Calculated properties

When Ag [Fm-3m] is calculated with DFT (LDA), the elastic modulus C33 is 167 GPa, the elastic modulus C44 is 58.6 GPa and the elastic modulus C66 is 58.6 GPa. Experimentally, Ag (Fm-3m) has a C44 of 46 GPa (single crystal, 300 K).

We ran r2SCAN0 on GdPdBi [F-43m] and found that its elastic modulus C33 is 147 GPa, its elastic modulus C44 is 46.7 GPa and its elastic modulus C66 is 46.7 GPa.

When orthorhombic OsB2 [Pmmn] is calculated with PBE+D3, the elastic modulus C33 is 802 GPa, the elastic modulus C44 is 216 GPa and the elastic modulus C66 is 202 GPa.

When garnet-type Co3Al2Si3O12 is calculated with hybrid DFT (HSE06), the elastic modulus C33 is 306 GPa, the elastic modulus C44 is 87.8 GPa and the elastic modulus C66 is 87.8 GPa.